{"formula": "diffusion of the pair of substitutional Ge and a vacancy on Ni sites along the Σ5 (310)[001] symmetric tilt grain boundary in CsCl-type NiAl", "xc": "PBEsol", "remark": "not checked against measurements", "defect segregation energy with respect to bulk NiAl (negative = bound) [eV]": -1.90}